DFT results

With HSE06, we obtain for a B_Ga-F_N pair in wurtzite GaN (charge +1, spin 1/2, about C1 symmetry, nucleus: Ga with 3 N at 1.91 to 1.92 Å and 1 F at 1.97 Å, 3.33 Å from the atom with the most spin) (remark: this charge is never the stable one) a ⁶⁹Ga quadrupole coupling constant of 59.9 MHz, a ηQ of 0.09, an integrated spin magnetization in the atom's Voronoi volume of 0.047 electrons, a s-projected spin magnetization within the atom's PAW sphere of 0.005 electrons, a p contribution to the site's PAW-sphere spin magnetisation of 0.013 electrons and a d-projected spin magnetization within the atom's PAW sphere of 0.002 electrons.